Calculated properties

orthorhombic MoZrS4 (#59), 2D form, thickness 1 layer by DFT-LDA → vacuum work function 6.4 eV